Calculated properties

CaMg2Ti2O7 in Imm2, neutral missing oxygen atom (site 4 of 4), 24-site supercell, all Δμ = 0 relative to the elemental phases by r2SCAN => formation energy 5.94 eV
InAlAsSb in R3m, neutral antisite antimony on the aluminum sublattice, 28-site supercell, all Δμ = 0 relative to the elemental phases by optB88-vdW (remark: doubtful: it includes the strain energy of another functional's geometry) => formation energy 2.54 eV
Pt2S3Se in P3m1, neutral Pt vacancy (site 2 of 4), 36-atom cell, from the pure elements by optB88-vdW (remark: doubtful: it includes the strain energy of another functional's geometry) => formation energy 3.14 eV
FeNiSnO4 in Imma, neutral antisite nickel on the tin sublattice, 28-site supercell, all Δμ = 0 relative to the elemental phases by HSE06 (remark: doubtful: it includes the strain energy of another functional's geometry) => formation energy 0.33 eV